Computed values

Q: What does PBEsol on HSE06 geometries give for an osmium-on-titanium substitution (Os(Ti)) in rutile TiO₂ (charge -1, spin 1/2, about C2h symmetry, nucleus: Ti with 6 O at 1.93 to 2.03 Å, 3.58 Å from the atom with the most spin, mean of 4 alike) (remark: hardly checked against measurements for such a metal)?
A: The ⁴⁷Ti Fermi contact term a_iso is 0.05 MHz and the dipolar hyperfine constant T for ⁴⁷Ti (A∥ = a_iso + 2T) is 0.38 MHz.

Q: What does r2SCAN on HSE06 geometries give for the titanium-carbon pair (Ti(In)–C(O)) in bixbyite In₂O₃ (space group Ia3̄, no. 206) (charge +2, spin 1/2, on the In site with 6 O at a mean 2.19 Å, about C1 symmetry, nucleus: Ti with 5 O at 1.97 to 2.07 Å and 1 C at 1.99 Å, part of the defect, 1.99 Å from the atom with the most spin) (remark: transition-metal guests' couplings missed their lab check; in a test radical the isotropic part was over 25% off the all-electron value)?
A: The ⁴⁷Ti Fermi contact term a_iso is 4.08 MHz and the dipolar hyperfine constant T for ⁴⁷Ti (A∥ = a_iso + 2T) is 1.08 MHz.

Q: What does r2SCAN on HSE06 geometries give for Al on Zr's site next to Ti on Hf's site in HfZrO4 (space group Pc) (polar orthorhombic phase, Hf and Zr in alternate (001) planes, charge -2, spin 1/2, about C1 symmetry, nucleus: Ti with 6 O at 2.02 to 2.20 Å, part of the defect and with the most spin) (remark: transition-metal guests' couplings missed their lab check; much of the isotropic part may be the PAW potential's error; the orbital term is left out, and may be large; in a test radical the isotropic part was over 25% off the all-electron value)?
A: The ⁴⁷Ti Fermi contact term a_iso is 21.9 MHz.

Q: What does DD-PBE0 on HSE06 geometries give for Pd on Ti's site in tetragonal SrTiO3 (space group I4/mcm) (charge -1, spin 1/2, about C1 symmetry, nucleus: Ti with 6 O at 1.80 to 2.06 Å, 3.91 Å from the atom with the most spin) (remark: hardly checked against measurements for such a metal; some of the distortion may be the host's own)?
A: The ⁴⁷Ti Fermi contact term a_iso is -9.93 MHz and the dipolar hyperfine constant T for ⁴⁷Ti (A∥ = a_iso + 2T) is -1.62 MHz.